Calculated properties

## Al2CTe (R3m), (11-20) surface, 5.4 Å film
PBEsol results
surface energy: 0.82 J m⁻²

## (101)-oriented tetragonal Bi$_{2}$O$_{2}$Se surface (I4/mmm), d$_{slab}$ = 3.7 Å
SevenNet-0 (machine-learned potential) results
surface energy: 0.33 J m⁻²

## (11-20)-oriented rhombohedral FeNiSi$_{4}$ surface (R-3m), d$_{slab}$ = 5.7 Å
PBEsol results
remark: doubtful: it includes the strain energy of another functional's geometry
surface energy: 1.80 J m⁻²

## Cu2O (Pn-3m), (111) surface, 7.3 Å film
PET-MAD-S 1.6 (machine-learned potential) results
surface energy: 1.00 J m⁻²

## (11-20)-oriented rhombohedral Ge$_{3}$C surface (R3m), d$_{slab}$ = 3.6 Å
LDA results
surface energy: 0.67 J m⁻²

## (010)-oriented monoclinic SnGe$_{4}$STe$_{4}$ surface (Cm), d$_{slab}$ = 4.2 Å
PBE results
surface energy: 0.16 J m⁻²

## FeAl (Pm-3m), (110) surface, 8.0 Å film
LDA results
remark: doubtful: it includes the strain energy of another functional's geometry
surface energy: 2.54 J m⁻²

## (10-10)-oriented hexagonal NbCu surface (P6$_{3}$/mmc), d$_{slab}$ = 13.8 Å
PBE results
remark: doubtful: it includes the strain energy of another functional's geometry
surface energy: 1.22 J m⁻²

## (110)-oriented chalcopyrite ZnGeP$_{2}$ surface (I-42d), d$_{slab}$ = 7.7 Å
LDA results
remark: doubtful: it includes the strain energy of another functional's geometry
surface energy: 1.03 J m⁻²

## (100)-oriented orthorhombic NbVAsP surface (Imm2), d$_{slab}$ = 8.3 Å
SevenNet-0 (machine-learned potential) results
surface energy: 1.61 J m⁻²

## WGeSi (I4mm), (100) surface, 4.9 Å film
r²SCAN results
surface energy: 2.27 J m⁻²

## (111)-oriented beta-PbF$_{2}$ surface, d$_{slab}$ = 6.9 Å
PET-MAD-S 1.6 (machine-learned potential) results
surface energy: 0.26 J m⁻²

## Cu (Fm-3m), (111) surface, 10.5 Å film
SevenNet-0 (machine-learned potential) results
surface energy: 1.30 J m⁻²
lab value: Cu (Fm-3m): mean surface energy 1.65 J/m² (solid-vapour)

## (10-10)-oriented wurtzite MgS surface (P6$_{3}$mc), d$_{slab}$ = 3.5 Å
LAK results
surface energy: 0.51 J m⁻²

## CoRhAl4 (R-3m), (11-20) surface, 8.1 Å film
WC results
remark: doubtful: it includes the strain energy of another functional's geometry
surface energy: 1.56 J m⁻²

## CoNiSi2 (Pmn21), (100) surface, 7.9 Å film
PBE results
surface energy: 2.01 J m⁻²